formula; space group; case; theory; calculated energy band gap [eV]
trigonal Ba3La6CoCu2; #162; P-31m atomic arrangement with 33% mixed pairs; PBEsol; 0.0